MACE-MPA-0 (machine-learned potential) predicts that AlBa₂O₆Sb (space group P4/mmm) has a softest optical mode frequency at q = 0 (negative if unstable) of 104.0 1/cm.

SevenNet-0 (machine-learned potential) predicts that Co₅F₅NaO₃ (space group Cm) (remark: not the ground state) has a softest optical mode frequency at q = 0 (negative if unstable) of 67.06 1/cm.

PET-MAD-S 1.6+D3(BJ) (machine-learned potential) gives GaAlAsSb (space group R3m) a softest optical mode frequency at q = 0 (negative if unstable) of 58.11 1/cm.

DFT-PBE gives hexagonal-diamond germanium (uniaxial [112̄0] strain of -0.75%) a softest optical mode frequency at q = 0 (negative if unstable) of 51.35 1/cm.

PBE+D3(BJ) predicts that silicon diselenide (space group Ibam) (lattice fixed to that of SiS₂) has a softest optical mode frequency at q = 0 (negative if unstable) of 80.31 1/cm and a mean electronic dielectric constant ε_∞ of 6.700.

DFT-PBE gives calcium carbonate (space group R3m) a softest optical mode frequency at q = 0 (negative if unstable) of -129.6 1/cm.

PET-OMat-S (machine-learned potential) gives PdPtTe₂ (space group P3̄m1) a softest optical mode frequency at q = 0 (negative if unstable) of 51.03 1/cm.

PET-OMat-S (machine-learned potential) gives CdGeMgO₆W (space group R3) a softest optical mode frequency at q = 0 (negative if unstable) of 53.05 1/cm.

RPBE gives a nanosheet of BiSbTe₃ a softest optical mode frequency at q = 0 (negative if unstable) of 39.35 1/cm.

PET-OMat-S (machine-learned potential) predicts that NbWV2O8 (space group P2/m) (remark: doubtful: it relaxed to a cell whose proportions differ from the given one's by over 8%) has a softest optical mode frequency at q = 0 (negative if unstable) of -145.5 1/cm.

DFT-r2SCAN predicts that Li₂MgSb (space group P4/mmm) has a softest optical mode frequency at q = 0 (negative if unstable) of 138.4 1/cm.

DFT-PBEsol gives GeO₈Si₃ (space group Immm) ((010) plane strained biaxially by +3%) a softest optical mode frequency at q = 0 (negative if unstable) of 195.5 1/cm.